DFT results

compound & symmetry & system & theory & v_F (Fermi-surface average) [×10⁵ m/s] \\
\hline
LuCd3 & #63 & structure optimized with r2SCAN, axes chosen so that b > a > c & r2SCAN & 8.14 \\
SrPtSn & #62 & structure optimized with r2SCAN, axes chosen so that c > a > b & r2SCAN with spin–orbit coupling & 5.18 \\
SrPtSi & P213 & r2SCAN structure & LAK & 6.31 \\
ScAuSi & #187 & r2SCAN-optimized geometry & LAK & 5.04 \\
YCu2Si2 & I4/mmm & r2SCAN structure & PBEsol & 8.11 \\
CaNiIn4 & #63 & r2SCAN-relaxed structure, a < c < b & LAK & 8.86 \\
CsCl-type LaMg & - & r2SCAN-optimized geometry & HSE06 & 4.64 \\
Li2MgIn & #225 & r2SCAN-optimized geometry & HSE06 & 11.5 \\
B2 LuZn & Pm-3m & r2SCAN structure & PBEsol & 5.01 \\
Ti2Ga3 & #83 & r2SCAN-optimized geometry & r2SCAN & 4.20 \\
Ni2In3 & #164 & r2SCAN-optimized geometry & HSE06 & 10.1 \\
Lu2Pt & #62 & structure optimized with r2SCAN, axes chosen so that c > a > b & HSE06 & 3.21 \\
Sr2Pd3P3 & #71 & r²SCAN geometry, a < b < c setting & r2SCAN & 5.52 \\
CrB-type VB & - & structure optimized with r2SCAN, axes chosen so that b > a > c & r2SCAN & 4.68 \\
Ta2V3Si & P63/mmc & r2SCAN structure & LAK & 2.75 \\
potarite (PdHg) & - & r2SCAN-optimized geometry & r2SCAN & 11.4 \\